Computed values

When Pb6S5 in C2/m is calculated with rev-vdW-DF2, the calculated density is 7.66 g/cc, the decomposition energy ΔE_d (compound minus competing phases) is 91 meV/atom and the electronic density of states at the Fermi level N(E_F) is 0.07 per eV per atom.
We ran r²SCAN+rVV10 on Ag2MgGeS4 in Pmn21 and found that its calculated density is 4.15 g/cc, its decomposition energy ΔE_d (compound minus competing phases) is 23 meV/atom and its crystal binding energy relative to isolated atoms is 3.70 eV atom⁻¹.
We ran r²SCAN on ordered TiIn0.8Al0.2 in P4/mmm and found that its calculated density is 6.50 g/cc, its decomposition energy ΔE_d (compound minus competing phases) is 5 meV/atom, its crystal binding energy relative to isolated atoms is 3.96 eV atom⁻¹ and its electronic density of states at the Fermi level N(E_F) is 0.59 per eV per atom.
When ZrFe5Si3 in P63/m is calculated with r²SCAN, the calculated density is 6.44 g/cc, the decomposition energy ΔE_d (compound minus competing phases) is 69 meV/atom, the crystal binding energy relative to isolated atoms is 5.12 eV atom⁻¹ and the electronic density of states at the Fermi level N(E_F) is 0.59 per eV per atom.
We ran r²SCAN on CaAl2O4 in P6322 and found that its calculated density is 2.82 g/cc, its decomposition energy ΔE_d (compound minus competing phases) is 141 meV/atom and its crystal binding energy relative to isolated atoms is 6.13 eV atom⁻¹. Experiment gives CaAl2O4 (P21/c) a density of 2.98 g/cm³ (printed as relative density).
We ran r²SCAN on Hf4Al4C7 in P-3m1 and found that its calculated density is 8.37 g/cc, its decomposition energy ΔE_d (compound minus competing phases) is 20 meV/atom, its crystal binding energy relative to isolated atoms is 6.89 eV atom⁻¹ and its electronic density of states at the Fermi level N(E_F) is 0.13 per eV per atom.
When YRh3B2 in P6/mmm is calculated with r²SCAN, the calculated density is 8.87 g/cc, the decomposition energy ΔE_d (compound minus competing phases) is 2 meV/atom, the crystal binding energy relative to isolated atoms is 6.24 eV atom⁻¹ and the electronic density of states at the Fermi level N(E_F) is 0.36 per eV per atom.
We ran r²SCAN+rVV10 on CdI2-type SiS2 in P-3m1 and found that its calculated density is 2.79 g/cc, its decomposition energy ΔE_d (compound minus competing phases) is 98 meV/atom and its crystal binding energy relative to isolated atoms is 4.31 eV atom⁻¹. Measurements on SiS2 (Ibam) find a cohesive energy of 4.21 eV per atom (heats of formation). Measurements on SiS2 (orthorhombic, Ibam) find a density of 2.04 g/cm³.
When mcbirneyite (Cu3V2O8) is calculated with r²SCAN+U+rVV10, the calculated density is 4.59 g/cc and the decomposition energy ΔE_d (compound minus competing phases) is 11 meV/atom. As measured, Cu3V2O8 (P-1) has a density of 4.5 g/cm³ (mcbirneyite, calculated from X-ray cell).
When pentlandite-type Co9Se8 is calculated with r²SCAN, the calculated density is 6.82 g/cc, the crystal binding energy relative to isolated atoms is 3.89 eV atom⁻¹ and the electronic density of states at the Fermi level N(E_F) is 0.53 per eV per atom.
We ran r²SCANh on tetragonal tungsten bronze Ba3Ta5O15 and found that its calculated density is 8.18 g/cc and its decomposition energy ΔE_d (compound minus competing phases) is 1 meV/atom.
We ran r²SCAN on MnZr2Se4 in C2/m and found that its calculated density is 5.88 g/cc, its decomposition energy ΔE_d (compound minus competing phases) is 12 meV/atom, its crystal binding energy relative to isolated atoms is 4.93 eV atom⁻¹ and its electronic density of states at the Fermi level N(E_F) is 0.30 per eV per atom.
We ran r²SCAN on face-centered cubic Au and found that its calculated density is 18.65 g/cc, its decomposition energy ΔE_d (compound minus competing phases) is 2 meV/atom, its crystal binding energy relative to isolated atoms is 3.42 eV atom⁻¹ and its electronic density of states at the Fermi level N(E_F) is 0.27 per eV per atom. In experiments on it, the density is 19.3 g/cm³ (fc cubic, 293 K) and the cohesive energy is 3.82 eV per atom (298 K).
When CuZn2AlSe4 in I-42m is calculated with r²SCAN, the calculated density is 5.03 g/cc, the decomposition energy ΔE_d (compound minus competing phases) is 0 meV/atom and the crystal binding energy relative to isolated atoms is 3.37 eV atom⁻¹.
We ran r²SCAN+U on VWO4 in Pbcn and found that its calculated density is 7.79 g/cc, its decomposition energy ΔE_d (compound minus competing phases) is 51 meV/atom and its electronic density of states at the Fermi level N(E_F) is 0.06 per eV per atom.
When MgMnAl in Imma is calculated with r²SCAN, the calculated density is 3.43 g/cc, the decomposition energy ΔE_d (compound minus competing phases) is 98 meV/atom, the crystal binding energy relative to isolated atoms is 2.96 eV atom⁻¹ and the electronic density of states at the Fermi level N(E_F) is 0.58 per eV per atom.
When Ca2NdNbO6 in P21 is calculated with r²SCAN, the calculated density is 5.12 g/cc and the decomposition energy ΔE_d (compound minus competing phases) is -14 meV/atom.
We ran r²SCAN on CoSeS in P213 and found that its calculated density is 6.06 g/cc, its decomposition energy ΔE_d (compound minus competing phases) is 24 meV/atom, its crystal binding energy relative to isolated atoms is 3.76 eV atom⁻¹ and its electronic density of states at the Fermi level N(E_F) is 0.29 per eV per atom.
When orthorhombic BiSbSe3 in Pnma is calculated with r²SCAN+rVV10, the calculated density is 6.73 g/cc, the decomposition energy ΔE_d (compound minus competing phases) is 5 meV/atom and the crystal binding energy relative to isolated atoms is 3.05 eV atom⁻¹.
We ran r²SCAN+rVV10 on Sr3Zr2O7 in I4/mmm and found that its calculated density is 5.20 g/cc, its decomposition energy ΔE_d (compound minus competing phases) is 41 meV/atom and its crystal binding energy relative to isolated atoms is 6.66 eV atom⁻¹.
When MgBe2Se3 in Fdd2 is calculated with r²SCAN, the calculated density is 3.88 g/cc, the decomposition energy ΔE_d (compound minus competing phases) is 53 meV/atom and the crystal binding energy relative to isolated atoms is 3.88 eV atom⁻¹.
When GdPdZn in P-62m is calculated with r²SCAN, the calculated density is 9.18 g/cc, the decomposition energy ΔE_d (compound minus competing phases) is 11 meV/atom, the crystal binding energy relative to isolated atoms is 3.91 eV atom⁻¹ and the electronic density of states at the Fermi level N(E_F) is 0.67 per eV per atom.
When Mn3W(PO4)6 in R3 is calculated with r²SCAN+U, the calculated density is 3.66 g/cc and the decomposition energy ΔE_d (compound minus competing phases) is 10 meV/atom.
When NaPt6Ge4 in P-6m2 is calculated with r²SCAN, the calculated density is 13.70 g/cc, the decomposition energy ΔE_d (compound minus competing phases) is 14 meV/atom, the crystal binding energy relative to isolated atoms is 5.09 eV atom⁻¹ and the electronic density of states at the Fermi level N(E_F) is 0.26 per eV per atom.
When YMoO3 in Pnma is calculated with r²SCAN, the calculated density is 6.37 g/cc, the decomposition energy ΔE_d (compound minus competing phases) is 148 meV/atom and the crystal binding energy relative to isolated atoms is 6.46 eV atom⁻¹.
We ran r²SCAN+rVV10 on Ba4BeSi2N6 in Fddd (no spin) and found that its calculated density is 5.38 g/cc and its crystal binding energy relative to isolated atoms is 5.06 eV atom⁻¹.
We ran r²SCAN on Ti2MnCo5B2 in P4/mbm and found that its calculated density is 7.39 g/cc, its decomposition energy ΔE_d (compound minus competing phases) is 33 meV/atom, its crystal binding energy relative to isolated atoms is 5.29 eV atom⁻¹ and its electronic density of states at the Fermi level N(E_F) is 0.32 per eV per atom.
When α-B2O3 in P3121 is calculated with r²SCAN, the calculated density is 2.53 g/cc, the decomposition energy ΔE_d (compound minus competing phases) is -1284 meV/atom and the crystal binding energy relative to isolated atoms is 6.72 eV atom⁻¹. When it is measured, the density is 2.56 g/cm³ (B2O3-I (hexagonal)) and the cohesive energy is 6.4718 eV per atom (hexagonal, 0 K).
We ran r²SCAN+rVV10 on rock-salt MgSe in Fm-3m and found that its calculated density is 4.23 g/cc, its decomposition energy ΔE_d (compound minus competing phases) is -720 meV/atom and its crystal binding energy relative to isolated atoms is 3.73 eV atom⁻¹. When MgSe (Fm-3m) is measured, the density is 4.21 g/cm³ (rock salt). When MgSe (phase not stated) is measured, the cohesive energy is 662 kJ/mol (heats of formation).
We ran GGA-PBEsol on Ti2GaN in P63/mmc and found that its calculated density is 5.88 g/cc, its decomposition energy ΔE_d (compound minus competing phases) is -55 meV/atom and its electronic density of states at the Fermi level N(E_F) is 0.41 per eV per atom. Experimentally, it has a density of 5.75 g/cm³ (hexagonal, from lattice parameters).
When La3Si2 in P4/mbm is calculated with GGA-PBEsol, the calculated density is 5.87 g/cc, the decomposition energy ΔE_d (compound minus competing phases) is 13 meV/atom and the electronic density of states at the Fermi level N(E_F) is 1.28 per eV per atom. Experiment gives it a density of 5.633 g/cm³ (X-ray).
When Ta2MoOs in Fm-3m is calculated with r²SCAN, the calculated density is 16.60 g/cc, the decomposition energy ΔE_d (compound minus competing phases) is -85 meV/atom, the crystal binding energy relative to isolated atoms is 7.87 eV atom⁻¹ and the electronic density of states at the Fermi level N(E_F) is 0.25 per eV per atom.